amorphous In-Zn mixed oxide with a molar In-to-Zn ratio of 1:2, Zn atom (bonded to 5 O; to 4 O without the defect; 2.34 Å from the defect) at interstitial H (charge +1; as a hydroxyl; nearest metals Zn at 2.3 Å, Zn at 2.5 Å, In at 2.7 Å, In at 2.7 Å and In at 2.7 Å); r²SCAN (remark: such values missed their lab check; a learned potential made the glass); nuclear quadrupole coupling constant C_Q of ⁶⁷Zn: -23.5 MHz; electric-field-gradient (EFG) asymmetry η: 0.70
Ta4N5 (tantalum nitride) in I4/m, No. 87, hydrogen interstitial migration, highest-energy TS for 3D migration, H neighbors: 2 N; r²SCAN; net Bader charge of hydrogen: 0.29 e; hydrogen atomic volume V from Bader partitioning: 1.4 Å3
elementary step CH3OH* ⟶ CH3O* + H* on a Ru(0001) surface precovered with 1,5-cyclooctadiene at 1.3 nm⁻², 1.59 nm² cell, cod: 1,5-cyclooctadiene; optB88-vdW//rev-vdW-DF2 (remark: the same calculation in rev-vdW-DF2 missed its lab check on clean surfaces' barriers); forward activation barrier from the adsorbed reactant: 0.65 eV; activation energy of the reverse reaction from the separately adsorbed products: 1.32 eV
reaction cyclo[CH2CH2CH2CH2CH2]* → cyclo[CH2CH2CH2CH2CH]* + H* on Al-terminated NiAl(100); harmonic transition-state theory on r²SCAN+rVV10//rev-vdW-DF2 (remark: the same calculation in rev-vdW-DF2 missed its lab check on barriers); log10 of the forward rate constant in s⁻¹ at 200 °C: 4.5; log10 of the forward rate constant in s⁻¹ at 300 °C: 5.7; log10 of the forward rate constant in s⁻¹ at 400 °C: 6.6; base-10 logarithm of the per-site reverse rate constant in s⁻¹ at 300 °C and unit coverages: -0.6; log10 of the reactive uptake coefficient per gas-surface collision at T = 300 °C: -6.6
borosilicate glass with 4 B per 15 Si and one extra Ir atom, q = +2, EF = Eg/2 above the VBM, average of the lowest-energy sites of all cells; DD-PBE0 on r²SCAN geometries (remark: not checked against measurements; the glass is a bond-switching model); solution energy with a gas-phase Ir atom as reference: 0.07 eV
a-SiOCN containing 11 at.% H (Si40O40N18C10H14 cell), reaction Si-O + CH3OH → Si-OCH3 + H-O of one molecule with one Si-O bond, once the molecule has reacted with one 1.63 Å bond between the attacked Si (bonded to 4 O) and the leaving O (bonded to 2 Si, bond angle 144°), selected for its low transition state; r²SCAN+rVV10 (remark: the glass is a bond-switching model); Si(attacked)–O(leaving) distance: 3.05 Å; distance between the attacked Si and the O of the molecule: 1.65 Å; separation between the incoming molecule's O and the transferred H: 1.75 Å; leaving O–transferred H separation: 0.98 Å
single Co adatom on α-SiO2(101) (cristobalite) with 4.9 Cl nm⁻², adsorption only, no surface reaction; rev-vdW-DF2 (remark: the same calculation in r2SCAN+rVV10 missed its lab check; an atom lies within the surface; rests on an intact structure that is metastable against reacting with the surface); −E_ads, relative to the free atom (positive for stable adsorption): 1.03 eV
H-substituted α-Ga2O3 (R-3c, 1.04% H on the O site, 6.5×10²⁰ cm⁻³), periodically repeated neutral dopants, lattice constants fixed at the undoped r2SCAN values, no SOC; TASK on r²SCAN geometries (remark: the same calculation in HSE06 missed its lab check); rigid-band optical mass m*_opt along c of the undoped crystal at matched electron density: 0.401 m_e; optical effective mass perpendicular to the c axis (undoped host, rigid bands, same electron concentration): 0.382 m_e
the first transition state in the aqueous cleavage of the Si-O bond of Si(OH)2-O in the ring Si(OH)2O(SiH2O) (a cluster model of strained SiO2) by H2F3⁻, 3 further explicit waters, etchant at 1 mol/L, associative path; at this point: Si-F forms; ωB97M-V/SMD//B3LYP-D4; Wiberg bond order (WBO) of the silicon–oxygen bond to the leaving group: 0.61; q_IAO(central Si): 1.91 e; IAO atomic charge on the departing O atom: -1.06 e; Wiberg bond index (WBI) for the incipient Si–F bond: 0.14
cubic GaAs, defect pair of oxygen incorporated on the arsenic sublattice and silicon incorporated on the gallium sublattice, charge 0, Cs symmetry, local vibrational mode: the highest of 4, shared by the defect's O and Si; r²SCAN; fractional contribution of the defect's oxygen atom to the kinetic energy of the mode: 0.66; fractional contribution of the defect's silicon atom to the kinetic energy of the mode: 0.34; angle between ⟨110⟩ and the displacement of the defect O atom: 15 °
tetragonal TiSrO3, rhodium incorporated on the titanium sublattice, charge +1, spin 1, about C1 symmetry, nucleus: Ti with 6 O at 1.85 to 2.14 Å, 3.99 Å from the atom with the most spin, mean of 2 alike; r²SCAN on HSE06 geometries (remark: not checked against measurements; some of the distortion may be the host's own); ⁴⁷Ti quadrupolar coupling constant: 21.4 MHz
bixbyite Y2O3, antimony incorporated on the yttrium sublattice, Y site with O coordination number 6 and average bond distance 2.28 Å, supercell moment 0 μB for charge 0, 1 μB for charge -1, metastable atomic arrangement for charge 0; r²SCAN (remark: one charge is never the lowest (negative U); one vibration describes it poorly; from an extrapolated curve; such barriers missed their lab check, and real ones can be far lower); height of the crossing point above the initial-state minimum in the configuration coordinate diagram, electron capture at q = 0: 0.18 eV; Marcus barrier height for electron trapping at the defect with charge 0: 0.13 eV